When an O atom (bonded to 3 In and 1 Zn; 2.98 Å from the defect) at interstitial H (charge +1; as a hydroxyl; nearest metals Zn at 2.6 Å, Zn at 2.6 Å, Zn at 2.7 Å, In at 2.9 Å and Ga at 3.1 Å) in amorphous InGaZnO4 (cooled at 270 K/ps) is calculated with HSE06 on r2SCAN geometries (remark: such values missed their lab check; a learned potential made the glass), the nuclear quadrupole coupling constant C_Q of ¹⁷O is -3.03 MHz.
When an O atom (bonded to 4 In; 2.83 Å from the defect) (the higher in coupling of 2 such) at an O vacancy holding one H (charge +1; as H on metal; the missing O was bonded to 4 In; nearest metals In at 1.9 Å, In at 2.2 Å, In at 2.3 Å, In at 2.5 Å and In at 3.7 Å) in In₂O₃ in the amorphous state is calculated with HSE06 on r2SCAN geometries (remark: such values missed their lab check; a learned potential made the glass; the sign means little, as η is near 1), the nuclear quadrupole coupling constant C_Q of ¹⁷O is 2.85 MHz.